[DFT (r2SCAN)] MgO8S2Sr (R-3): effective mass of electrons = 0.48 m0
[SOGGA] K2AcLaSe4 (P2/m) (remark: doubtful): effective mass of electrons = 0.57 m0
[MS-PBEl] CdHgSe4Zn2 (I-42m): effective mass of electrons = 0.06 m0
[HISS] CoO2Pb2Se2Zn (P3m1) (remark: not the ground state): effective mass of electrons = 0.40 m0
[DFT (PBEsol)] As2Ga5P2Sb (I-4m2): effective mass of electrons = 0.05 m0
[DFT (r2SCAN)] As2CSr (R-3m) (remark: doubtful): effective mass of electrons = 0.29 m0
[DFT (PBEsol)] LiMgNaS2 (I-4m2): effective mass of electrons = 0.27 m0
[DFT-LDA] As4BeSn2Zn (I-4) (remark: doubtful: the gap is so narrow that the bands may be inverted): effective mass of electrons = 0.02 m0
[r2SCAN+rVV10] Cs2Hg3Pb2S8 (P-1): effective mass of electrons = 0.49 m0
[DFT (PBEsol)] AlAuCs2H6 (Cm) (remark: doubtful): effective mass of electrons = 0.93 m0
[r2SCAN+D3(BJ)] CsIn2O2Rb (Cm): effective mass of electrons = 0.46 m0
[mBEEF] GeI6TlY (P312): effective mass of electrons = 0.88 m0
[HLE17] Al4As4InSb (R3m): effective mass of electrons = 0.10 m0
[PBEsol+D4] Mg4CdTe5 (R3m): effective mass of electrons = 0.15 m0
[MN15-L] Ca4Nb2O9 (P6_3/m): effective mass of electrons = 1.71 m0
[DFT (r2SCAN)] GeO8SiSn2 (C2/m): effective mass of electrons = 0.26 m0
[DFT (r2SCAN)] K4Pt2S2SeTe (Cm) (remark: doubtful): effective mass of electrons = 0.55 m0
[r2SCAN+D3(BJ)+SOC] RbZnGaBr6 (P312): effective mass of electrons = 0.70 m0
[TASK] Al3AsSb2 (Pmm2): effective mass of electrons = 0.26 m0
[r2SCAN+D3(BJ)-ATM] HfLuO6Ta (P4_2nm): effective mass of electrons = 1.68 m0
[DFT (r2SCAN)] Hf4S5Se5Zr (P3m1): effective mass of electrons = 0.69 m0
[TASK] CCuNSe (R3m): effective mass of electrons = 1.24 m0
[r2SCAN+rVV10] S2Sb2Se (R3m): effective mass of electrons = 0.26 m0
[SCAN] TlRbHgTe (F-43m): effective mass of electrons = 0.45 m0
[rVV10] Ga2In2STe3 (Pm) (remark: doubtful: the gap is so narrow that the bands may be inverted): effective mass of electrons = 0.31 m0
[r2SCAN+D4] Al2As6GaIn3 (P3m1): effective mass of electrons = 0.05 m0
[DFT (PBEsol)] AlGa4Sb5 (Imm2) (remark: doubtful: the gap is so narrow that the bands may be inverted): effective mass of electrons = 0.02 m0
[r2SCAN+D3(BJ)] As2Au3Cu3 (Fmmm): effective mass of electrons = 0.13 m0
[HLE16] Lu2MgO6Ti (R-3) (remark: doubtful): effective mass of electrons = 3.73 m0
[DFT (PBEsol)] KGaSnS4 (I-4): effective mass of electrons = 0.45 m0
[mBEEF] AuTaF6 (P42/mcm): effective mass of electrons = 0.77 m0
[hybrid DFT (HSE06)] LaS6SbSn (P312): effective mass of electrons = 0.67 m0